First-principles data

a Si dangling bond (backed by three Si) with added H near the interface of HfO2/SiO2 on Si(001), 0.7 Å into the Si from interface 4, the lower (001) face of Si against SiO2 by r²SCAN (remark: one site in one model; this method missed its lab check) => Si–H bond length in charge state 0 1.477 Å, harmonic wavenumber of the Si-H stretching vibration for charge state 0 2273 cm^-1, anharmonic ν(Si-H), q = 0 2214 cm^-1, harmonic Si–deuterium stretch wavenumber, q = 0 1635 cm^-1, Si-D stretch frequency including anharmonicity, defect charge 0 1605 cm^-1
Si vacancy decorated with 3 H atoms near the interface of SiO2 on Si-strained Si0.75Ge0.25(001), 3.5 Å deep in Si0.75Ge0.25, measured from interface 1 by r²SCAN (remark: one site in one model; this method missed its lab check) => Si–H bond length in charge state 0 1.484 Å, harmonic wavenumber of the Si-H stretching vibration for charge state 0 2187 cm^-1, anharmonic ν(Si-H), q = 0 2099 cm^-1, harmonic Si–deuterium stretch wavenumber, q = 0 1573 cm^-1, Si-D stretch frequency including anharmonicity, defect charge 0 1529 cm^-1